Computed values

Task: estimate the HSE06 result for a H_i center in monoclinic ZrO2 (charge 0, spin 1/2, about C1 symmetry, nucleus: Zr with 7 O at 2.05 to 2.29 Å, 3.32 Å from the atom with the most spin) (remark: not checked against measurements; this charge is never the stable one).
Answer: ⁹¹Zr quadrupole coupling constant C_Q -21.6 MHz and EFG asymmetry parameter η 0.38